Q: What does DFT-r2SCAN give for the recoil ejection of OH from the surface of Si0.5Ge0.5(100)-2×1:H (one per dimer atom) + O (19.6 per nm²) (outward momentum normal to the surface imparted to the entire OH moiety, attached via 1 O–Si bond with its O lying 1.43 Å beneath the topmost atom, 1.22 nm² simulation cell, 0 K)?
A: The initial length of the O–Si bond to the surface is 1.63 Å, the length of the group's internal O-H bond before the kick is 0.96 Å, the group Bader charge q_Bader before recoil is -0.80 e and the Bader charge on the kicked O atom before the kick is -1.45 e.